Computed values

r2SCAN gives HfPd5Zn (space group P4/mmm) a plasma energy ħω_p of 4.55 eV, a √⟨v_F²⟩ of 6.16 ×10⁵ m/s, a bulk resistivity × electron mean free path of 15.2 ×10⁻¹⁶ Ω m², a minimum plasma frequency of 4.55 eV, a largest principal plasma frequency of 4.56 eV and a ρλ product along the best axis of 15.1 ×10⁻¹⁶ Ω m².